Computed values

* CH3C(C)CHC(CH3)CHO adsorbed on Ru(0001): r²SCAN+rVV10//rev-vdW-DF2 (remark: the same calculation in rev-vdW-DF2 missed its lab check) reaction energy to form it from the gases CH4, H2O and H2 5.59 eV
* elementary step SiO* → O* + Si* on the Si-terminated NbSi2(10-12) slab: harmonic transition-state theory on r²SCAN+rVV10//rev-vdW-DF2 (remark: the same calculation in rev-vdW-DF2 missed its lab check on barriers; the surface itself rearranges) log10 k_f(200 °C) in s⁻¹ 8.7, log10 k_f(300 °C) in s⁻¹ 9.5, log10 k_f(400 °C) in s⁻¹ 10.0, log10 of the site-normalized backward rate constant in s⁻¹ at unit coverages, 300 °C 5.8, log10 of the probability of reaction per surface impingement from the gas at 300 °C 0.0